DFT results

bare Al(111) slab, recoil ejection of Al from the surface, kick 25° from the outward normal at a random open azimuth to the Al atom, which has 9 Al-Al bonds to the surface and is outermost, 0.83 nm² cell at 0 K, one trajectory after a recoil of 5.38 eV; r²SCAN molecular dynamics; normal kinetic energy of the Al atom at 10.12 fs: 4.16 eV; normal kinetic energy of the Al atom at 19.36 fs: 3.85 eV; normal kinetic energy of the Al atom at 29.1 fs: 3.54 eV; normal kinetic energy of the Al atom at 39.37 fs: 3.13 eV; normal kinetic energy of the Al atom at 50.34 fs: 2.60 eV; normal kinetic energy of the Al atom at 62.27 fs: 2.04 eV